First-principles data

r2SCAN on r2SCAN+rVV10 geometries predicts that a free-standing Hf0.5Zr0.5O2 slab (parent phase: monoclinic P21/c, orientation: (111), cation layers: 8) (interleaved Hf and Zr planes, top and bottom surfaces each with 4 H2O adsorbed per 49 Å² cell) (remark: not checked against measurements) has an E_rel w.r.t. monoclinic P21/c bulk and H2O(g) at 0 K of -37.1 meV per cation.

PBEsol on r2SCAN+rVV10 geometries gives a free-standing (010) film of 6 cation layers cut from polar orthorhombic (Pca21) ZrO2 (polar axis c, with 3 H2O taken up on each face per 27 Å² cell) (remark: not checked against measurements) an E_rel w.r.t. monoclinic P21/c bulk and H2O(g) at 0 K of -105.1 meV per cation and a parent bulk phase energy with the monoclinic (P21/c) bulk set to zero of 52.3 meV per cation.